{"formula": "C dangling bond (backed by three Si, a C adatom over a second-layer C) near the interface of nitrided SiO2 on the polar faces of 4H-SiC", "case": "0.4 Å into the amorphous SiO2 from interface 1, the Si face, (0001), of 4H-SiC against nitrided SiO2", "xc": "r²SCAN", "remark": "one site in one model; one charge is only metastable; the same calculation in HSE06 missed its lab check", "defect level (0/-1) above EV of 4H-SiC [eV]": 2.77}